[r2SCAN] Ba3Sn2 [P43212]: formation energy = -0.80 eV per atom
[r2SCAN] CdMgO₂ [No. 166]: formation energy = -2.06 eV per atom
[r²SCAN+rVV10] α-sulfur [No. 70], no spin: formation energy = 0.00 eV per atom; vs experimental value: S (monoclinic β, P21/c): formation enthalpy = 0.3 kJ/mol (relative to rhombic sulfur)
[r²SCAN+U] Mg₃NiO₄ [No. 221]: formation energy = -2.61 eV per atom
[r²SCAN+U] KCuPO₄·H₂O [No. 14]: formation energy = -1.76 eV per atom
[r2SCAN] CNb₃Ni₃ [No. 227]: formation energy = -0.33 eV per atom
[r2SCAN] stannite copper zinc germanium selenide [No. 121]: formation energy = -0.43 eV per atom
[r2SCAN] Ga₄O₈Sn [No. 12]: formation energy = -2.03 eV per atom